MgAl2Se4 (P-42m) was studied in rSCAN, where its theoretical smallest direct gap equals 2.776 eV.
the calcium tin lead telluride CaSnPbTe3 (Imm2) was studied in HSE06, where its theoretical smallest direct gap equals 1.397 eV.